Within transition-state theory on rev-vdW-DF2//r2SCAN+rVV10, the etch step (*N)2SiF2 + H(g) → (*N)SiHF2 + *N• (H• breaking the Si-N back bond, from the Si side; once the site has reacted with 1 HF; the site also has a dative bond to *NH2) on beta-Si₃N₄ (0001) surface bearing 6.0 NH₂ and 6.0 NH per nm² (surface area of 1.50 nm² per cell) (remark: r2SCAN+rVV10 missed its lab check on barriers; a lower path may exist; semilocal DFT tends to lower or remove radicals' barriers) is found to have a log10(rate/s⁻¹) per free site, from the gas at 1 Torr and 25 °C of 1.8, a log10(rate/s⁻¹) per free site, from the gas at 1 Torr and 250 °C of 3.0, a log10(rate/s⁻¹) per free site, from the gas at 1 Torr and 600 °C of 3.6 and a common logarithm of the elementary-step rate constant in s⁻¹ at 25 °C, referenced to the adsorbed state of 7.5. Within transition-state theory on r2SCAN+rVV10, the reaction Si3H8(g) → Si2H5* + SiH3* (dissociative adsorption; the two halves go to facing atoms of two dimer rows) at whichever two nearby dimer atoms give the lowest path (bare Ge and bare Ge) on clean Ge(001)-2×1 (2.56 nm² cell) (remark: this method missed its lab check on barriers) is found to have a log10(rate/s⁻¹) per free site from the gas at 1 Torr, 300 °C of 0.7, a log10(rate/s⁻¹) per free site from the gas at 1 Torr, 400 °C of 0.6, a log10(rate/s⁻¹) per free site from the gas at 1 Torr, 500 °C of 0.6, a log k (base 10, s⁻¹) referenced to the adsorbed state, T = 300 °C of 7.1, a log k (base 10, s⁻¹) referenced to the adsorbed state, T = 400 °C of 7.8 and a log k (base 10, s⁻¹) referenced to the adsorbed state, T = 500 °C of 8.4. Within transition-state theory on r2SCAN+rVV10, the reaction Si-H* + AlMe3 → Si-AlMe2* + CH4 (ligand exchange on a hydrogen-ended surface) on H:Si₀.₅Ge₀.₅(100)-2×1 (two H per dimer, one on each atom) (A = 1.22 nm² per surface cell) (remark: not checked against measurements; one random arrangement of the alloy) is found to have a log10(rate/s⁻¹) per free site from the gas at 1 Torr, 100 °C of -5.8, a log10(rate/s⁻¹) per free site from the gas at 1 Torr, 200 °C of -4.5, a log10(rate/s⁻¹) per free site from the gas at 1 Torr, 300 °C of -3.6, a log10(rate/s⁻¹) per free site from the gas at 1 Torr, 400 °C of -3.0, a log k (base 10, s⁻¹) referenced to the adsorbed state, T = 100 °C of 0.3 and a log k (base 10, s⁻¹) referenced to the adsorbed state, T = 200 °C of 2.9. The reaction O-SiMe2(NMe2)* + H2 → O-SiHMe2* + HNMe2 (co-reactant's ligand exchange; following O-H* + SiMe2(NMe2)2 → O-SiMe2(NMe2)* + HNMe2; the grafted Si is bonded to one O of the surface) on silanol-terminated SiO₂(101) in the α-cristobalite structure, α_OH = 4.9 OH/nm² (single silanols only) (A = 1.63 nm² per surface cell) was studied in transition-state theory on HSE06-D3(BJ)//r2SCAN+rVV10 (remark: r2SCAN+rVV10 missed its lab check on barriers), where its log10(rate/s⁻¹) per free site from the gas at 1 Torr, 100 °C equals -23.3, its log10(rate/s⁻¹) per free site from the gas at 1 Torr, 200 °C equals -17.6, its log10(rate/s⁻¹) per free site from the gas at 1 Torr, 300 °C equals -13.9 and its log10(rate/s⁻¹) per free site from the gas at 1 Torr, 400 °C equals -11.3. Within transition-state theory on rev-vdW-DF2//r2SCAN+rVV10, the etch step (*Si)2(*SiF)SiF + CF2(g) → (*Si)2SiF-CF2-*SiF (CF2 inserting into the Si-Si dimer bond) on Si(100)-(2×1), with one F on each dimer atom (1.18 nm² cell) (remark: r2SCAN+rVV10 missed its lab check on barriers; a barrierless path may exist) is found to have a log10(r/s⁻¹) for barrier crossing per vacant site from the gas at 1 Torr and 25 °C of 1.9, a log10(r/s⁻¹) for barrier crossing per vacant site from the gas at 1 Torr and 250 °C of 1.8, a log10(r/s⁻¹) for barrier crossing per vacant site from the gas at 1 Torr and 600 °C of 2.0, a decadic logarithm of the barrier-crossing rate constant in s⁻¹ from the adsorbed state at 25 °C of 9.0, a decadic logarithm of the barrier-crossing rate constant in s⁻¹ from the adsorbed state at 250 °C of 10.4 and a decadic logarithm of the barrier-crossing rate constant in s⁻¹ from the adsorbed state at 600 °C of 11.2. The reaction N2H4(g) → NH2* + NH2* (dissociative adsorption; NH2 goes to the Ga rest atom and NH2 to the Ga adatom) at an adatom and the nearest rest atom (bare Ga and bare Ga) on clean GaN(0001)-2×2 with Ga adatoms (1.05 nm² cell) was studied in transition-state theory on HSE06-D3(BJ)//r2SCAN+rVV10 (remark: r2SCAN+rVV10 missed its lab check on barriers), where its log10(rate/s⁻¹) per free site from the gas at 1 Torr, 700 °C equals 3.8, its log10(rate/s⁻¹) per free site from the gas at 1 Torr, 900 °C equals 3.6, its log10(rate/s⁻¹) per free site from the gas at 1 Torr, 1100 °C equals 3.4, its log k (base 10, s⁻¹) referenced to the adsorbed state, T = 700 °C equals 6.0, its log k (base 10, s⁻¹) referenced to the adsorbed state, T = 900 °C equals 7.3 and its log k (base 10, s⁻¹) referenced to the adsorbed state, T = 1100 °C equals 8.3. Within transition-state theory on r2SCAN+rVV10, the ligand transfer F* + Al(CH3)3 → CH3* + AlF(CH3)2, which hands CH3 to a top Hf atom (originally bonded to 5 F and 3 O) on fluorinated monoclinic HfO2(-111), with 18.3 F per nm² (1.31 nm² cell) (remark: this method missed its lab check on barriers; a higher saddle may lie on the way; the products lie above the transition state; the starting site has a lower form; the surface is metastable, as it has a lower form) is found to have a log10(rate/s⁻¹) per free site, from the gas at 1 Torr and 150 °C of 3.3, a log10(rate/s⁻¹) per free site, from the gas at 1 Torr and 250 °C of 2.5, a log10(rate/s⁻¹) per free site, from the gas at 1 Torr and 350 °C of 2.0, a common logarithm of the elementary-step rate constant in s⁻¹ at 150 °C, referenced to the adsorbed state of 7.0, a common logarithm of the elementary-step rate constant in s⁻¹ at 250 °C, referenced to the adsorbed state of 7.9 and a common logarithm of the elementary-step rate constant in s⁻¹ at 350 °C, referenced to the adsorbed state of 8.4. Within transition-state theory on RPBE//r2SCAN+rVV10, the reaction SiH4(g) → SiH3* + H* (dissociative adsorption) at the two atoms of one dimer (bare Si and bare Si) on clean Si(001)-(2×1) with one Sn atom in the nearest equivalent top-layer site not bonded to the reaction site (A = 2.36 nm² per surface cell) (remark: r2SCAN+rVV10 missed its lab check on barriers) is found to have a log10(rate/s⁻¹) per free site from the gas at 1 Torr, 400 °C of -0.2, a log10(rate/s⁻¹) per free site from the gas at 1 Torr, 600 °C of 0.5, a log10(rate/s⁻¹) per free site from the gas at 1 Torr, 800 °C of 1.1 and a log10(rate/s⁻¹) per free site from the gas at 1 Torr, 1000 °C of 1.4. The reaction AsH3(g) → AsH2* + H* (dissociative adsorption) at the two atoms of one dimer (bare As and bare As) on clean GaAs(001)-c(4×4)β (the dimer is the middle one of its block, 1.28 nm² cell) was studied in transition-state theory on HSE06-D3(BJ)//r2SCAN+rVV10 (remark: r2SCAN+rVV10 missed its lab check on barriers), where its log10(rate/s⁻¹) per free site from the gas at 1 Torr, 400 °C equals -7.0, its log10(rate/s⁻¹) per free site from the gas at 1 Torr, 550 °C equals -5.1, its log10(rate/s⁻¹) per free site from the gas at 1 Torr, 700 °C equals -3.7, its log k (base 10, s⁻¹) referenced to the adsorbed state, T = 400 °C equals -0.4, its log k (base 10, s⁻¹) referenced to the adsorbed state, T = 550 °C equals 1.9 and its log k (base 10, s⁻¹) referenced to the adsorbed state, T = 700 °C equals 3.5. Within transition-state theory on rev-vdW-DF2//r2SCAN+rVV10, the ligand transfer O* + SOCl2 → O-SOCl* + Cl*, which hands Cl to a top Ti atom (originally bonded to 5 O) on pristine anatase TiO₂(101) (surface area of 1.55 nm² per cell) (remark: not checked against measurements) is found to have a log10(rate/s⁻¹) per free site, from the gas at 1 Torr and 150 °C of 2.6, a log10(rate/s⁻¹) per free site, from the gas at 1 Torr and 250 °C of 2.2, a log10(rate/s⁻¹) per free site, from the gas at 1 Torr and 350 °C of 1.9, a common logarithm of the elementary-step rate constant in s⁻¹ at 150 °C, referenced to the adsorbed state of 7.4, a common logarithm of the elementary-step rate constant in s⁻¹ at 250 °C, referenced to the adsorbed state of 8.3 and a common logarithm of the elementary-step rate constant in s⁻¹ at 350 °C, referenced to the adsorbed state of 9.0. The ligand transfer O* + BBr3 → O-BBr2* + Br*, which hands Br to a top Mo atom (originally bonded to 6 O) on bare alpha-MoO₃(010) (surface area of 1.29 nm² per cell) was studied in transition-state theory on r2SCAN+rVV10 (remark: not checked against measurements; a higher saddle may lie on the way; the saddle covers only a later part of the step; the slab may be too thin), where its log10(rate/s⁻¹) per free site, from the gas at 1 Torr and 150 °C equals -1.6, its log10(rate/s⁻¹) per free site, from the gas at 1 Torr and 250 °C equals -1.3 and its log10(rate/s⁻¹) per free site, from the gas at 1 Torr and 350 °C equals -1.0. The reaction SiH4(g) → SiH3* + H* (dissociative adsorption; SiH3 goes to the N atom and H to the Al atom) at two bonded surface atoms (bare Al and bare N) on clean AlN(10-10) (1.23 nm² cell) was studied in transition-state theory on ωB97M-V//r2SCAN+rVV10 (remark: r2SCAN+rVV10 missed its lab check on barriers), where its log10(rate/s⁻¹) per free site from the gas at 1 Torr, 1100 °C equals 4.2, its log10(rate/s⁻¹) per free site from the gas at 1 Torr, 1350 °C equals 4.0, its log10(rate/s⁻¹) per free site from the gas at 1 Torr, 1600 °C equals 4.0, its log k (base 10, s⁻¹) referenced to the adsorbed state, T = 1100 °C equals 11.6 and its log k (base 10, s⁻¹) referenced to the adsorbed state, T = 1350 °C equals 11.7. The reaction H(g) + CH3* → CH2* + H2(g) (abstraction by a radical) at a surface C atom at a step's edge on otherwise hydrogen-terminated 4H-SiC(0001) surface with steps one bilayer high (C-H at a neighbouring site, 2.62 nm² periodic surface cell) was studied in transition-state theory on r2SCAN+rVV10 (remark: this method missed its lab check on barriers), where its log10(rate/s⁻¹) per free site from the gas at 1 Torr, 1100 °C equals 5.1, its log10(rate/s⁻¹) per free site from the gas at 1 Torr, 1350 °C equals 5.2 and its log10(rate/s⁻¹) per free site from the gas at 1 Torr, 1600 °C equals 5.2. Within transition-state theory on RPBE//r2SCAN+rVV10, the etch step *NH + HCl(g) → Cl (on 1 Zr) + *NH-H (HCl splitting its H-Cl bond; once the site has reacted with 1 HCl) on bare ZrN(100) (1.36 nm² cell) (remark: not checked against measurements; a barrierless path may exist) is found to have a log10(rate/s⁻¹) per free site, from the gas at 1 Torr and 600 °C of 2.0. The etch step *Ti + *OH + HF(g) → *Ti-F + H2O(g) (HF turning OH into H2O) on TiN(111), with a full layer of O in the places of the next N, and H on one O in three (surface area of 0.93 nm² per cell) was studied in transition-state theory on RPBE//r2SCAN+rVV10 (remark: not checked against measurements), where its log10(rate/s⁻¹) per free site, from the gas at 1 Torr and 25 °C equals -25.8, its log10(rate/s⁻¹) per free site, from the gas at 1 Torr and 250 °C equals -13.5, its log10(rate/s⁻¹) per free site, from the gas at 1 Torr and 600 °C equals -6.9, its common logarithm of the elementary-step rate constant in s⁻¹ at 25 °C, referenced to the adsorbed state equals -20.9, its common logarithm of the elementary-step rate constant in s⁻¹ at 250 °C, referenced to the adsorbed state equals -6.5 and its common logarithm of the elementary-step rate constant in s⁻¹ at 600 °C, referenced to the adsorbed state equals 1.2.